Simulation summary

According to r²SCAN, substitutional Sn on the Mo site at the (112)[1-10] symmetric tilt grain boundary of C11b MoSi2 (1.22 solute atoms per nm²) (remark: not checked against measurements) has a segregation energy from the same sort of site in bulk MoSi2 (negative if bound) at the most stable site of -2.94 eV.